With LAK, we obtain for In2Ag [#191] (remark: doubtful: it includes the strain energy of another functional's geometry) a ΔE_f of 0.14 eV atom⁻¹.